{"formula": "gas-phase reaction BiH2(NiPr2) → BiH2 + NiPr2", "xc": "PBE0-D3(BJ)", "Bi-N distance to the leaving ligand in the reactant [Å]": 2.136, "total Wiberg-Mayer bond order to the leaving ligand": 0.87, "relaxed force constant of the bond that breaks [N/m]": 213, "Bader charge on the leaving ligand in the reactant [e]": -0.46, "electronic dissociation energy to unrelaxed fragments [kJ/mol]": 188}
{"formula": "gas-phase reaction BiCl2(NHtBu) → BiCl2 + NHtBu", "xc": "PBE0-D3(BJ)", "Bi-N distance to the leaving ligand in the reactant [Å]": 2.090, "total Wiberg-Mayer bond order to the leaving ligand": 0.94, "relaxed force constant of the bond that breaks [N/m]": 250, "Bader charge on the leaving ligand in the reactant [e]": -0.41, "electronic dissociation energy to unrelaxed fragments [kJ/mol]": 247}
{"formula": "gas-phase reaction Bi(NEt2)3 → Bi(NEt2)2 + NEt2", "xc": "PBE0-D3(BJ)", "Bi-N distance to the leaving ligand in the reactant [Å]": 2.153, "total Wiberg-Mayer bond order to the leaving ligand": 0.81, "relaxed force constant of the bond that breaks [N/m]": 195, "Bader charge on the leaving ligand in the reactant [e]": -0.49, "electronic dissociation energy to unrelaxed fragments [kJ/mol]": 209}